HO₂⁻-mediated Si–H bond oxidation of the SiGeSn model cluster Si(SiH₃)(SnH₃)(OH)–H in aqueous solution, with 3 extra water molecules treated explicitly, 1 mol L⁻¹ etchant, oxidation via a multistep mechanism by ωB97M-V/SMD//B3LYP-D4 (remark: this method missed its lab check; probably too high, as this functional overestimates saddles with a long O-O bond) -> electronic energy of the second transition state relative to the separated reactants (H-O forms, Si-H breaks, O-O breaks and 2 H transfers) 3.0 kJ/mol
oxidation of the germanium model compound GeH(OH)₂–GeH₃ at its Ge–Ge bond by the HO₂⁻ anion in water, with 3 extra water molecules treated explicitly, 1 mol L⁻¹ etchant, oxidation via a multistep mechanism by ωB97M-V/SMD//B3LYP-D4 (remark: this method missed its lab check; probably too high, as this functional overestimates saddles with a long O-O bond) -> electronic energy of the second transition state relative to the separated reactants (Ge-O forms, Ge-Ge breaks, O-O breaks and H transfer) 20.5 kJ/mol